{"formula": "amorphous InGaZnO4", "case": "O atom (bonded to 2 In and 1 Ga; 3.35 Å from the defect) at an O vacancy (charge +2; the missing O was bonded to 2 In and 1 Zn; nearest metals In at 1.9 Å, In at 2.3 Å, Zn at 2.4 Å, Ga at 3.4 Å and Ga at 3.5 Å)", "xc": "DFT-r2SCAN", "remark": "such values missed their lab check; a learned potential made the glass; includes a lasting rearrangement of the glass", "oxygen-17 quadrupolar coupling C_Q [MHz]": 4.34, "asymmetry parameter of the nuclear quadrupole interaction": 0.42}
{"formula": "adsorbed SiCl(CH3)3 on the bare (100) facet of TiN", "case": "coverage 0.86 per nm², intact", "xc": "r2SCAN+rVV10", "remark": "at best metastable, as a reacted form is lower in r2SCAN+rVV10", "shortest interfacial Cl-Ti bond, adsorbate Cl to substrate Ti [Å]": 2.80, "largest Si-Cl bond length change upon adsorption [Å]": 0.026}
{"formula": "amorphous Al2O3 surface with an OH density of 7.2 nm⁻²", "case": "inhibitor layer of (dimethylamino)dimethyl(3,3,3-trifluoropropyl)silane (bound by SiMe2(C2H4CF3)(NMe2) + H* → SiC5H10F3* + C2H7N), 1.11 nm² cell, 0.9 molecules per nm²", "xc": "r2SCAN+rVV10", "remark": "one patch of a glass that a learned potential made; the slab has a lower form", "HOMO level of the slab relative to vacuum [eV]": -6.52, "E_LUMO of the slab relative to E_vac [eV]": -1.88}
{"formula": "the reaction RuO4(g) + 8 N2H4(g) → Ru(s) + 12 H2(g) + 8 N2(g) + 4 H2O(g)", "xc": "ωB97M(2) with measured sublimation enthalpies", "remark": "the same calculation in ωB97M-V missed its lab check", "enthalpy of reaction at 298 K [eV]": -14.79}
{"formula": "silicon (Si)", "case": "Pt_Si, charge -1, spin 1/2, about C1 symmetry, nucleus: Si with 4 Si at 2.35 to 2.36 Å, 3.73 Å from the atom with the most spin", "xc": "r2SCAN on HSE06 geometries", "remark": "not the lowest state that a search found; the ground state is unsure", "Voronoi spin population of the atom [electrons]": 0.034}
{"formula": "α-cristobalite SiO2(101) with 4.9 Q3 silanols (single Si-OH) per nm²", "case": "reaction O-H* + Si(nPr)(OMe)3 → O-Si(nPr)(OMe)2* + MeOH (first ligand exchange), 1.63 nm² cell", "xc": "transition-state theory on r2SCAN+rVV10", "remark": "this method missed its lab check on barriers; a higher saddle may lie on the way", "lg(k/s⁻¹), adsorbed state → TS, at 100 °C": 1.0, "lg(k/s⁻¹), adsorbed state → TS, at 200 °C": 3.4, "lg(k/s⁻¹), adsorbed state → TS, at 300 °C": 4.9, "lg(k/s⁻¹), adsorbed state → TS, at 400 °C": 5.9}
{"formula": "amorphous HfO2 surface with an OH density of 6.7 nm⁻²", "case": "reaction Zr(NMe2)4 → ZrC8H24N4(H)* (in which the surface's O-H bond parts, with what it took from the surface in brackets; Zr(NMe2)4 = tetrakis(dimethylamido)zirconium), 1.19 nm² cell", "xc": "optB88-vdW//r2SCAN+rVV10", "remark": "not checked against measurements; one patch of a glass that a learned potential made", "final-state energy with products adsorbed, relative to reactants at infinite separation [eV]": -2.90}
{"formula": "Sc-Ta co-doped m-Hf0.5Zr0.5O2 (P21/c), 12.5 cat% Sc and 12.5 cat% Ta", "case": "stress-free, one quasi-random Hf12Zr12Sc4Ta4O64 cell", "xc": "DFT-r2SCAN", "remark": "not checked against measurements", "ε_∞ (mean)": 4.79}